Computed values

PBEsol ΔSCF on r2SCAN+rVV10 geometries predicts that a surface Zr atom (bonded to 6 O; 0.9 Å below the adsorbate-free surface's top heavy atom) beside reacted EtOH (split into C2H5O (on Zr) and H (on O)) on bare monoclinic ZrO2(001) (coverage 0.93 per nm²) (remark: its lab check passed, but had no case like this; the surface is metastable, as it has a lower form; other products may be lower; less sure for a transition metal in a compound) has a Zr 3d5/2 core-level shift with respect to the substrate line of 0.12 eV.